Calculated properties

DFT (r2SCAN) gives Ga1 Ge3 Pt4 Sr2 [P4̄m2] a D(E_F) of 0.50 per eV per atom.